Computed values

At the DFT-PBEsol level, Au3Si in Fm-3m, no. 225 shows a density of states within about 0.2 eV of the Fermi level of 0.183 states/eV per atom and a mean Fermi velocity of 11.55 10⁵ m/s. At the DFT (LDA) level, Ti2WCN2 in Imm2 shows a calculated band gap of 0.0 eV.